Computed values

- Sc-doped antipolar orthorhombic Pbca HfO2 with 12.5% Sc on the cation sites and 3.12% charge-compensating O vacancies on the O sites, coherent with the (111) plane of the polar phase at 0% biaxial strain, in its own most stable orientation, one SQS supercell (Hf28Sc4O62): GGA-PBEsol (remark: not checked against measurements) film energy relative to the polar orthorhombic phase (Pca2_1) film -5.7 meV per formula unit
- polar o-Hf0.5Zr0.5O2 with 6.25% of the cations replaced by Sr and 3.12% of the O sites left vacant as compensation, coherent with the (111) plane of the polar phase at 0% biaxial strain, in its own most stable orientation, one SQS supercell (Hf15Zr15Sr2O62): r²SCAN+rVV10 (remark: not checked against measurements) film energy relative to the polar orthorhombic phase (Pca2_1) film 0.0 meV per formula unit